First-principles data

| formula | system | method | bond length r(Ir–C) (reactant 1, reacting bond) [angstrom] | Mayer bond order (MBO) of the reactive Ir–C bond in the first reactant | Hirshfeld partial charge on the Ir atom of the first reactant [e] | r(H-O) for the reacting bond of reactant 2 [angstrom] | Mayer bond order of the reacting H-O bond in the second reactant |
|---|---|---|---|---|---|---|---|
| the gas-phase protolysis Ir(EtCp)(CO)2 + HCOOH → Ir(HCOO)(CO)2 + EtCpH | EtCpH: 1-ethylcyclopentadiene | ωB97X-D3(BJ) | 2.23 | 1.79 | 0.04 | 0.97 | 0.95 |